{"formula": "KFeO2", "sg": "Pnnm", "xc": "r2SCAN+U", "net spin moment [Bohr magnetons per atom]": 0.00}
{"formula": "Mn1 O9 Sr2 Tc3", "sg": "Pnma", "xc": "r2SCAN+U", "net spin moment [Bohr magnetons per atom]": 0.00}
{"formula": "Ho1 Ni1 Pb5", "sg": "P3", "xc": "r2SCAN", "remark": "4f moments left out", "net spin moment [Bohr magnetons per atom]": 0.00}
{"formula": "Ni1 Pd4", "sg": "R-3m", "xc": "r2SCAN", "net spin moment [Bohr magnetons per atom]": 0.47}
{"formula": "Cu1 Hf2 O5", "sg": "P2_1/c", "xc": "r2SCAN", "net spin moment [Bohr magnetons per atom]": 0.00}
{"formula": "Co2 Si1 Zn1", "sg": "P4/mmm", "xc": "r2SCAN", "net spin moment [Bohr magnetons per atom]": 0.00}
{"formula": "AgMn2InTe4", "sg": "I-42m", "xc": "r2SCAN+rVV10", "net spin moment [Bohr magnetons per atom]": 0.00}
{"formula": "Ni1 Pa1", "sg": "Cmcm", "xc": "r2SCAN", "net spin moment [Bohr magnetons per atom]": 0.00}